Calculated properties

an isolated pair of neutral Hf and Pt atoms, lowest electronic state found, the interaction energy over the bare nuclei's repulsion; scalar-relativistic r2SCAN (remark: not checked against measurements; lacks spin-orbit coupling, which matters here); interatomic screening function at 1.8 Å separation: -1.92e-05; interatomic screening function at 2 Å separation: -0.000117
single gas-phase pair of neutral Cu and Ge atoms, lowest electronic state found, the interaction energy over the bare nuclei's repulsion; scalar-relativistic r2SCAN (remark: not checked against measurements); interatomic screening function at 2 Å separation: -0.000320
single gas-phase pair of neutral Ti and Y atoms, lowest electronic state found, the interaction energy over the bare nuclei's repulsion; scalar-relativistic r2SCAN (remark: not checked against measurements; r2SCAN's free Ti atom has a configuration that isn't the lowest in CCSD(T)); interatomic screening function at 1.5 Å separation: 0.00147; interatomic screening function at 1.6 Å separation: 0.000892; interatomic screening function at 1.8 Å separation: 0.000232; interatomic screening function at 2 Å separation: -4.96e-05; interatomic screening function at 2.2 Å separation: -0.000191
single gas-phase pair of neutral Co and Br atoms, lowest electronic state found, the interaction energy over the bare nuclei's repulsion; scalar-relativistic r2SCAN (remark: not checked against measurements); interatomic screening function at 0.6 Å separation: 0.0372; interatomic screening function at 0.7 Å separation: 0.0253; interatomic screening function at 0.8 Å separation: 0.0170
single gas-phase pair of neutral Ti and Re atoms, lowest electronic state found, the interaction energy over the bare nuclei's repulsion; scalar-relativistic r2SCAN (remark: not checked against measurements; r2SCAN's free Ti atom has a configuration that isn't the lowest in CCSD(T); lacks spin-orbit coupling, which matters here); interatomic screening function at 1.6 Å separation: 7.41e-06; interatomic screening function at 1.8 Å separation: -0.000215; interatomic screening function at 2 Å separation: -0.000275
single gas-phase pair of neutral C and P atoms, lowest electronic state found, the interaction energy over the bare nuclei's repulsion; scalar-relativistic r2SCAN (remark: not checked against measurements); interatomic screening function at 0.7 Å separation: 0.0519; interatomic screening function at 0.8 Å separation: 0.0380; interatomic screening function at 0.9 Å separation: 0.0252; interatomic screening function at 1 Å separation: 0.0146; interatomic screening function at 1.1 Å separation: 0.00662; interatomic screening function at 1.2 Å separation: 0.00101
an isolated pair of neutral P and Ti atoms, lowest electronic state found, the interaction energy over the bare nuclei's repulsion; scalar-relativistic r2SCAN (remark: not checked against measurements); interatomic screening function at 0.15 Å separation: 0.359; interatomic screening function at 0.2 Å separation: 0.274; interatomic screening function at 0.25 Å separation: 0.218; interatomic screening function at 0.3 Å separation: 0.178; interatomic screening function at 0.35 Å separation: 0.142; interatomic screening function at 0.4 Å separation: 0.114
single gas-phase pair of neutral Br and Tl atoms, lowest electronic state found, the interaction energy over the bare nuclei's repulsion; scalar-relativistic r2SCAN (remark: not checked against measurements); interatomic screening function at 0.8 Å separation: 0.0125; interatomic screening function at 0.9 Å separation: 0.00867; interatomic screening function at 1 Å separation: 0.00601
single gas-phase pair of neutral Rb and Mo atoms, lowest electronic state found, the interaction energy over the bare nuclei's repulsion; scalar-relativistic r2SCAN (remark: not checked against measurements); interatomic screening function at 1.4 Å separation: 0.00242; interatomic screening function at 1.5 Å separation: 0.00176; interatomic screening function at 1.6 Å separation: 0.00129; interatomic screening function at 1.8 Å separation: 0.000692; interatomic screening function at 2 Å separation: 0.000383; interatomic screening function at 2.2 Å separation: 0.000213
single gas-phase pair of neutral Ne and Lu atoms, lowest electronic state found, the interaction energy over the bare nuclei's repulsion; scalar-relativistic r2SCAN (remark: not checked against measurements); interatomic screening function at 3.25 Å separation: 1.12e-05
single gas-phase pair of neutral Si and K atoms, lowest electronic state found, the interaction energy over the bare nuclei's repulsion; scalar-relativistic r2SCAN (remark: not checked against measurements); interatomic screening function at 0.45 Å separation: 0.104; interatomic screening function at 0.5 Å separation: 0.0858; interatomic screening function at 0.6 Å separation: 0.0614; interatomic screening function at 0.7 Å separation: 0.0465; interatomic screening function at 0.8 Å separation: 0.0366; interatomic screening function at 0.9 Å separation: 0.0286
single gas-phase pair of neutral Be and Ca atoms, lowest electronic state found, the interaction energy over the bare nuclei's repulsion; scalar-relativistic r2SCAN (remark: not checked against measurements); interatomic screening function at 0.07 Å separation: 0.624; interatomic screening function at 0.1 Å separation: 0.529; interatomic screening function at 0.125 Å separation: 0.467; interatomic screening function at 0.15 Å separation: 0.416; interatomic screening function at 0.2 Å separation: 0.338; interatomic screening function at 0.25 Å separation: 0.275
an isolated pair of neutral Si and Cr atoms, lowest electronic state found, the interaction energy over the bare nuclei's repulsion; scalar-relativistic r2SCAN (remark: not checked against measurements); interatomic screening function at 1 Å separation: 0.0131; interatomic screening function at 1.1 Å separation: 0.00899; interatomic screening function at 1.2 Å separation: 0.00610; interatomic screening function at 1.3 Å separation: 0.00411; interatomic screening function at 1.4 Å separation: 0.00272; interatomic screening function at 1.5 Å separation: 0.00171
single gas-phase pair of neutral Kr and Ta atoms, lowest electronic state found, the interaction energy over the bare nuclei's repulsion; scalar-relativistic r2SCAN (remark: not checked against measurements); interatomic screening function at 0.35 Å separation: 0.0829; interatomic screening function at 0.4 Å separation: 0.0647; interatomic screening function at 0.45 Å separation: 0.0514; interatomic screening function at 0.5 Å separation: 0.0409; interatomic screening function at 0.6 Å separation: 0.0257; interatomic screening function at 0.7 Å separation: 0.0168
an isolated pair of neutral Kr and Tl atoms, lowest electronic state found, the interaction energy over the bare nuclei's repulsion; scalar-relativistic r2SCAN (remark: not checked against measurements); interatomic screening function at 0.35 Å separation: 0.0830; interatomic screening function at 0.4 Å separation: 0.0655; interatomic screening function at 0.45 Å separation: 0.0520; interatomic screening function at 0.5 Å separation: 0.0411; interatomic screening function at 0.6 Å separation: 0.0267; interatomic screening function at 0.7 Å separation: 0.0183
single gas-phase pair of neutral Si and S atoms, lowest electronic state found, the interaction energy over the bare nuclei's repulsion; scalar-relativistic r2SCAN (remark: not checked against measurements); interatomic screening function at 0.4 Å separation: 0.136; interatomic screening function at 0.45 Å separation: 0.113; interatomic screening function at 0.5 Å separation: 0.0922; interatomic screening function at 0.6 Å separation: 0.0633; interatomic screening function at 0.7 Å separation: 0.0453; interatomic screening function at 0.8 Å separation: 0.0335
single gas-phase pair of neutral Be and Ru atoms, lowest electronic state found, the interaction energy over the bare nuclei's repulsion; scalar-relativistic r2SCAN (remark: not checked against measurements); interatomic screening function at 1.5 Å separation: 0.000256; interatomic screening function at 1.6 Å separation: -0.000494; interatomic screening function at 1.8 Å separation: -0.00133
single gas-phase pair of neutral Al and Cs atoms, lowest electronic state found, the interaction energy over the bare nuclei's repulsion; scalar-relativistic r2SCAN (remark: not checked against measurements); interatomic screening function at 0.25 Å separation: 0.184; interatomic screening function at 0.3 Å separation: 0.147; interatomic screening function at 0.35 Å separation: 0.118; interatomic screening function at 0.4 Å separation: 0.0952; interatomic screening function at 0.45 Å separation: 0.0776; interatomic screening function at 0.5 Å separation: 0.0644
an isolated pair of neutral Br and Nb atoms, lowest electronic state found, the interaction energy over the bare nuclei's repulsion; scalar-relativistic r2SCAN (remark: not checked against measurements); interatomic screening function at 0.3 Å separation: 0.131; interatomic screening function at 0.35 Å separation: 0.102; interatomic screening function at 0.4 Å separation: 0.0814; interatomic screening function at 0.45 Å separation: 0.0666; interatomic screening function at 0.5 Å separation: 0.0538; interatomic screening function at 0.6 Å separation: 0.0344
single gas-phase pair of neutral Co and Kr atoms, lowest electronic state found, the interaction energy over the bare nuclei's repulsion; scalar-relativistic r2SCAN (remark: not checked against measurements; r2SCAN's free Co atom has a configuration that isn't the lowest in CCSD(T)); interatomic screening function at 2.6 Å separation: 6.46e-06; interatomic screening function at 2.8 Å separation: -2.25e-06
single gas-phase pair of neutral He and Ti atoms, lowest electronic state found, the interaction energy over the bare nuclei's repulsion; scalar-relativistic r2SCAN (remark: not checked against measurements; r2SCAN's free Ti atom has a configuration that isn't the lowest in CCSD(T)); interatomic screening function at 0.45 Å separation: 0.124; interatomic screening function at 0.5 Å separation: 0.103; interatomic screening function at 0.6 Å separation: 0.0729; interatomic screening function at 0.7 Å separation: 0.0540; interatomic screening function at 0.8 Å separation: 0.0405; interatomic screening function at 0.9 Å separation: 0.0302
single gas-phase pair of neutral O and Ti atoms, lowest electronic state found, the interaction energy over the bare nuclei's repulsion; scalar-relativistic r2SCAN (remark: not checked against measurements; r2SCAN's free Ti atom has a configuration that isn't the lowest in CCSD(T)); interatomic screening function at 1.3 Å separation: -0.00180; interatomic screening function at 1.4 Å separation: -0.00324
single gas-phase pair of neutral H and Mg atoms, lowest electronic state found, the interaction energy over the bare nuclei's repulsion; scalar-relativistic r2SCAN (remark: not checked against measurements); interatomic screening function at 0.6 Å separation: 0.101; interatomic screening function at 0.7 Å separation: 0.0791; interatomic screening function at 0.8 Å separation: 0.0595; interatomic screening function at 0.9 Å separation: 0.0422; interatomic screening function at 1 Å separation: 0.0275; interatomic screening function at 1.1 Å separation: 0.0153
single gas-phase pair of neutral Rb and Zr atoms, lowest electronic state found, the interaction energy over the bare nuclei's repulsion; scalar-relativistic r2SCAN (remark: not checked against measurements); interatomic screening function at 0.3 Å separation: 0.131; interatomic screening function at 0.35 Å separation: 0.102; interatomic screening function at 0.4 Å separation: 0.0814; interatomic screening function at 0.45 Å separation: 0.0670; interatomic screening function at 0.5 Å separation: 0.0536; interatomic screening function at 0.6 Å separation: 0.0348
single gas-phase pair of neutral N and Sb atoms, lowest electronic state found, the interaction energy over the bare nuclei's repulsion; scalar-relativistic r2SCAN (remark: not checked against measurements); interatomic screening function at 0.45 Å separation: 0.0889; interatomic screening function at 0.5 Å separation: 0.0733; interatomic screening function at 0.6 Å separation: 0.0497; interatomic screening function at 0.7 Å separation: 0.0342; interatomic screening function at 0.8 Å separation: 0.0241; interatomic screening function at 0.9 Å separation: 0.0173
an isolated pair of neutral Rb and Bi atoms, lowest electronic state found, the interaction energy over the bare nuclei's repulsion; scalar-relativistic r2SCAN (remark: not checked against measurements; lacks spin-orbit coupling, which matters here); interatomic screening function at 1.8 Å separation: 0.000621; interatomic screening function at 2 Å separation: 0.000343; interatomic screening function at 2.2 Å separation: 0.000189; interatomic screening function at 2.4 Å separation: 0.000106; interatomic screening function at 2.6 Å separation: 3.14e-05; interatomic screening function at 2.8 Å separation: -1.42e-05
single gas-phase pair of neutral Y and Te atoms, lowest electronic state found, the interaction energy over the bare nuclei's repulsion; scalar-relativistic r2SCAN (remark: not checked against measurements); interatomic screening function at 0.8 Å separation: 0.0166; interatomic screening function at 0.9 Å separation: 0.0118; interatomic screening function at 1 Å separation: 0.00861; interatomic screening function at 1.1 Å separation: 0.00643; interatomic screening function at 1.2 Å separation: 0.00480; interatomic screening function at 1.3 Å separation: 0.00356
an isolated pair of neutral Lu and Tl atoms, lowest electronic state found, the interaction energy over the bare nuclei's repulsion; scalar-relativistic r2SCAN (remark: not checked against measurements); interatomic screening function at 0.45 Å separation: 0.0414; interatomic screening function at 0.5 Å separation: 0.0324; interatomic screening function at 0.6 Å separation: 0.0197; interatomic screening function at 0.7 Å separation: 0.0127; interatomic screening function at 0.8 Å separation: 0.00836; interatomic screening function at 0.9 Å separation: 0.00561
single gas-phase pair of neutral Na and Os atoms, lowest electronic state found, the interaction energy over the bare nuclei's repulsion; scalar-relativistic r2SCAN (remark: not checked against measurements); interatomic screening function at 0.6 Å separation: 0.0332; interatomic screening function at 0.7 Å separation: 0.0225; interatomic screening function at 0.8 Å separation: 0.0158
single gas-phase pair of neutral Cs and Bi atoms, lowest electronic state found, the interaction energy over the bare nuclei's repulsion; scalar-relativistic r2SCAN (remark: not checked against measurements); interatomic screening function at 0.4 Å separation: 0.0580; interatomic screening function at 0.45 Å separation: 0.0460; interatomic screening function at 0.5 Å separation: 0.0373; interatomic screening function at 0.6 Å separation: 0.0250; interatomic screening function at 0.7 Å separation: 0.0171; interatomic screening function at 0.8 Å separation: 0.0121
an isolated pair of neutral H and V atoms, lowest electronic state found, the interaction energy over the bare nuclei's repulsion; scalar-relativistic r2SCAN (remark: not checked against measurements); interatomic screening function at 0.05 Å separation: 0.707; interatomic screening function at 0.07 Å separation: 0.630; interatomic screening function at 0.1 Å separation: 0.536; interatomic screening function at 0.125 Å separation: 0.475; interatomic screening function at 0.15 Å separation: 0.425; interatomic screening function at 0.2 Å separation: 0.349
single gas-phase pair of neutral B and Pb atoms, lowest electronic state found, the interaction energy over the bare nuclei's repulsion; scalar-relativistic r2SCAN (remark: not checked against measurements; lacks spin-orbit coupling, which matters here); interatomic screening function at 1.4 Å separation: 0.00207; interatomic screening function at 1.5 Å separation: 0.00122; interatomic screening function at 1.6 Å separation: 0.000581; interatomic screening function at 1.8 Å separation: -0.000247; interatomic screening function at 2 Å separation: -0.000781